Calculated properties

Q: What does r2SCAN meta-GGA give for half-Heusler ScNiSb in F-43m, no. 216?
A: The theoretical density is 6.67 g/cm^3, the E_compound − E_competing phases is -239 meV/atom and the atomization energy per atom is 4.73 eV/atom.

Q: What does r2SCAN meta-GGA give for MgCd8TeS8 in P-31m?
A: The theoretical density is 5.78 g/cm^3, the E_compound − E_competing phases is 114 meV/atom and the atomization energy per atom is 2.78 eV/atom.

Task: estimate the r2SCAN meta-GGA result for SrMnHf2S6 in C2/m, no. 12.
Answer: theoretical density 4.62 g/cm^3, E_compound − E_competing phases 6 meV/atom and atomization energy per atom 5.36 eV/atom

Task: estimate the r2SCAN meta-GGA result for Cd4Ti8N7 in P-3m1, no. 164.
Answer: theoretical density 6.69 g/cm^3, E_compound − E_competing phases 19 meV/atom, atomization energy per atom 5.43 eV/atom and N(EF) 0.41 per eV per atom

Task: estimate the r2SCAN meta-GGA result for full-Heusler Co2MnGe.
Answer: theoretical density 8.87 g/cm^3, E_compound − E_competing phases -44 meV/atom, atomization energy per atom 4.41 eV/atom and N(EF) 0.31 per eV per atom

Q: What does rev-vdW-DF2 give for Cu2Sc5Te8 in R-3m, no. 166?
A: The theoretical density is 5.65 g/cm^3, the E_compound − E_competing phases is 112 meV/atom and the N(EF) is 0.32 per eV per atom.

Task: estimate the r2SCAN meta-GGA result for Zr4SiN2 in Cmcm, no. 63.
Answer: theoretical density 6.50 g/cm^3, E_compound − E_competing phases 67 meV/atom, atomization energy per atom 6.71 eV/atom and N(EF) 0.42 per eV per atom

Task: estimate the r2SCAN meta-GGA result for Sc2Pt11Bi4 in Amm2.
Answer: theoretical density 14.71 g/cm^3, E_compound − E_competing phases 33 meV/atom, atomization energy per atom 5.32 eV/atom and N(EF) 0.39 per eV per atom

Measurements on KB6 (Pm-3m) find a density of 2.28 g/cm³ (cubic, theoretical density).
Task: estimate the r2SCAN meta-GGA result for KB6 in Pm-3m, no. 221.
Answer: theoretical density 2.31 g/cm^3, E_compound − E_competing phases -9 meV/atom and N(EF) 0.17 per eV per atom

Task: estimate the r²SCAN+U result for Ni5OF8 in P-1.
Answer: theoretical density 4.92 g/cm^3

Q: What does r²SCAN+rVV10 give for Ca4La8Te15 in R3m, no. 160 (spin-restricted)?
A: The theoretical density is 5.15 g/cm^3, the atomization energy per atom is 4.68 eV/atom and the N(EF) is 0.217 per eV per atom.

Q: What does r2SCAN meta-GGA give for MgHfN2 in I41/amd, no. 141?
A: The theoretical density is 8.59 g/cm^3, the E_compound − E_competing phases is -158 meV/atom and the atomization energy per atom is 6.09 eV/atom.

Task: estimate the r2SCAN meta-GGA result for ordered RbCuTe0.5S0.5 in Immm, no. 71.
Answer: theoretical density 3.29 g/cm^3 and atomization energy per atom 3.11 eV/atom

Q: What does r²SCAN+rVV10 give for Nb2CSe2 in P-3c1, no. 165?
A: The theoretical density is 6.61 g/cm^3, the E_compound − E_competing phases is 16 meV/atom, the atomization energy per atom is 6.25 eV/atom and the N(EF) is 0.20 per eV per atom.

Task: estimate the r2SCAN meta-GGA result for MgPd2Sb in Fm-3m, no. 225.
Answer: theoretical density 8.72 g/cm^3, E_compound − E_competing phases 31 meV/atom, atomization energy per atom 3.71 eV/atom and N(EF) 0.30 per eV per atom

Task: estimate the r2SCAN meta-GGA result for La5Ti2O12 in C2/m, no. 12.
Answer: theoretical density 5.66 g/cm^3, E_compound − E_competing phases 72 meV/atom, atomization energy per atom 6.84 eV/atom and N(EF) 0.42 per eV per atom

Task: estimate the r2SCAN meta-GGA result for Ti5Ge4N3 in R-3m, no. 166.
Answer: theoretical density 6.02 g/cm^3, E_compound − E_competing phases 98 meV/atom, atomization energy per atom 5.55 eV/atom and N(EF) 0.46 per eV per atom

Task: estimate the r²SCAN+rVV10 result for NiSeS in Pmn21, no. 31.
Answer: theoretical density 5.57 g/cm^3, E_compound − E_competing phases 30 meV/atom and atomization energy per atom 3.94 eV/atom

Q: What does r²SCAN+rVV10 give for Li3Zn2In3Se4S4 in P21/m?
A: The theoretical density is 4.18 g/cm^3, the E_compound − E_competing phases is 39 meV/atom and the atomization energy per atom is 3.45 eV/atom.

Q: What does r²SCAN+rVV10 give for Cs3AuI2 in P-3m1, no. 164?
A: The theoretical density is 5.33 g/cm^3 and the atomization energy per atom is 2.78 eV/atom.

Task: estimate the r2SCAN meta-GGA result for Tm6MgS8 in Fm-3m, no. 225.
Answer: theoretical density 6.87 g/cm^3, E_compound − E_competing phases 4 meV/atom and N(EF) 0.24 per eV per atom

Q: What does r2SCAN meta-GGA give for VNi3 in P21/m, no. 11?
A: The theoretical density is 8.68 g/cm^3, the E_compound − E_competing phases is -46 meV/atom, the atomization energy per atom is 4.88 eV/atom and the N(EF) is 0.64 per eV per atom.

Q: What does r²SCAN+rVV10 give for In3Te2 in P-3m1, no. 164 (spin-restricted)?
A: The theoretical density is 6.24 g/cm^3, the atomization energy per atom is 2.89 eV/atom and the N(EF) is 0.321 per eV per atom.

Task: estimate the DFT (PBEsol) result for V11Se16 in P-1.
Answer: theoretical density 6.44 g/cm^3, E_compound − E_competing phases 2 meV/atom and N(EF) 0.65 per eV per atom

Task: estimate the r2SCAN meta-GGA result for Ti4Hg2C3 in P-3m1.
Answer: theoretical density 8.65 g/cm^3, E_compound − E_competing phases -6 meV/atom, atomization energy per atom 5.49 eV/atom and N(EF) 0.24 per eV per atom

When RhSbTe (pyrite type) is measured, the density is 8.96 g/cm³ (298 K, X-ray density).
Task: estimate the r2SCAN meta-GGA result for RhSbTe in Pnma, no. 62.
Answer: theoretical density 8.10 g/cm^3, E_compound − E_competing phases 106 meV/atom, atomization energy per atom 3.87 eV/atom and N(EF) 0.28 per eV per atom

Q: What does r2SCAN meta-GGA give for Cs3In(O2)3 in R32, no. 155?
A: The theoretical density is 4.45 g/cm^3, the E_compound − E_competing phases is 250 meV/atom and the atomization energy per atom is 3.13 eV/atom.

Task: estimate the r²SCAN+rVV10 result for La6GeTe7 in R3, no. 146.
Answer: theoretical density 6.73 g/cm^3, E_compound − E_competing phases -7 meV/atom and atomization energy per atom 5.14 eV/atom

As measured, ThSiSe (tetragonal, P4/nmm) has a density of 7.99 g/cm³ (X-ray density).
Task: estimate the r2SCAN meta-GGA result for ThSiSe in P4/nmm.
Answer: theoretical density 7.86 g/cm^3, E_compound − E_competing phases 17 meV/atom, atomization energy per atom 5.71 eV/atom and N(EF) 0.16 per eV per atom

Task: estimate the r2SCAN meta-GGA result for Hf3GeB4 in R-3m, no. 166.
Answer: theoretical density 11.15 g/cm^3, atomization energy per atom 6.84 eV/atom and N(EF) 0.215 per eV per atom

Q: What does r2SCAN meta-GGA give for ZnSn3O7 in P63, no. 173?
A: The theoretical density is 6.76 g/cm^3 and the atomization energy per atom is 4.55 eV/atom.

Q: What does r²SCAN+rVV10 give for ZrNF in P21/c, no. 14?
A: The theoretical density is 5.47 g/cm^3, the E_compound − E_competing phases is -89 meV/atom and the atomization energy per atom is 6.78 eV/atom.